Computed values

[DFT-PBEsol] AlB3N3As (R3m) (remark: without LO-TO splitting): ω_max(Γ) = 1154 cm-1
[rVV10] As4Se5 (P21/m) (remark: without LO-TO splitting): ω_max(Γ) = 229 cm-1
[DFT-PBEsol] rhombohedral Al7P2As3N2 (R3m) (remark: without LO-TO splitting): ω_max(Γ) = 682 cm-1
[PBE0] monoclinic Cu2ZnSiSSe3 (Cm), biaxially strained by +0.8% in the (001) plane (remark: without LO-TO splitting): ω_max(Γ) = 471 cm-1
[optB88-vdW] Cu3Au-type HfIr3 (remark: without LO-TO splitting): ω_max(Γ) = 170 cm-1
[rVV10] rhombohedral Y3Ge2 (R-3m) (remark: without LO-TO splitting): ω_max(Γ) = 192 cm-1
[DFT-HSE06] cubic TiRh2In (Fm-3m) (remark: without LO-TO splitting): ω_max(Γ) = 211 cm-1
[DFT-PBEsol] tetragonal InSc2N3 (I-4m2), with the lattice vectors of InGa2N3 (remark: without LO-TO splitting): ω_max(Γ) = 752 cm-1